compound; space group; functional; remark; calculated minimum direct band gap [eV]
hexagonal GeC; P6₃/mmc, #194; GFN1-xTB (tight binding); doubtful: it relaxed to a cell whose proportions differ from the given one's by over 8%; 1.855
tetragonal silver copper aluminum sulfide (AgCuAl₂S₄); I-42m, #121; DD-r2SCANH; -; 2.953
LiBSe2; I-42d; LDA; -; 1.880
orthorhombic Mg₂ZnS₂Se; Cmc2₁, #36; GLLB-SC; -; 4.914